Simulation summary

r2SCAN gives a Ga atom (bonded to 4 O; 3.70 Å from the defect) at interstitial H (charge -1; as a hydroxyl; nearest metals Zn at 2.5 Å, Zn at 2.5 Å, Zn at 3.2 Å, Ga at 3.6 Å and In at 3.6 Å) in low-density a-InGaZnO4 (ρ = 4.75 g/cm³) (remark: such values missed their lab check; a learned potential made the glass; metals trap two of the electrons, and in HSE06 such forms are almost never as stable as charge +1) a ⁷¹Ga NMR quadrupolar coupling parameter C_Q of -23.6 MHz and a quadrupole asymmetry parameter η of 0.20.